Computed values

Bi1 Pd3 (Pmma, No. 51); r2SCAN+rVV10; bulk modulus K 147 GPa
Cd8 P32 Pd1 Si16 Zn7 (I-4, No. 82); r2SCAN; bulk modulus K 88 GPa
La2NiIr (Amm2); r2SCAN; bulk modulus K 75 GPa
Ba1 F2 O5 Te1 W1 (P21/c, No. 14); r2SCAN+rVV10; bulk modulus K 53 GPa
La4 O9 Zn3 (P21/c, No. 14); PBEsol; bulk modulus K 107 GPa
Cu2 Ge3 O8 (C2/m, No. 12); r2SCAN+rVV10; bulk modulus K 170 GPa
AcMgIn2 (Pnma); r2SCAN; bulk modulus K 49 GPa
Hf2 Mn3 Ta1 (P63/mmc, No. 194); r2SCAN; bulk modulus K 108 GPa